Computed values

crystal  space group  system  method  remark  result
tetragonal Ba₁₃Sn₈Si₆As₂₂  I4̄2m  P substituting for Si, Wyckoff position 4d (0, 0.5, 0.25), growth conditions most favorable for the defect  r2SCAN+rVV10 with HSE06 band edges  further charges may be stable  energy of formation for net charge +1 with the electron chemical potential at the VBM 0.20 eV; energy of formation for net charge -1 with the electron chemical potential at the VBM 2.33 eV
Mn2As2O7  C2/m  (001) surface, ending in half a plane of Mn over 2 O, from the bulk band edges  hybrid DFT (HSE06)  -  ionisation energy 7.16 eV
orthorhombic CaPdPt₂O₆  Cmmm  (131)-oriented surface, terminated by O over CaPtO₂, from the bulk band edges  hybrid DFT (HSE06)  -  ionisation energy 6.36 eV
rhombohedral RhTe₆I₃  R3̄c  interstitial H atom  r2SCAN+rVV10 with HSE06 band edges  -  donor level (+/0) above Ev 1.02 eV; donor level (+/0) below Ec 0.41 eV; acceptor level (0/−) above Ev 1.02 eV; acceptor level (0/−) below Ec 0.41 eV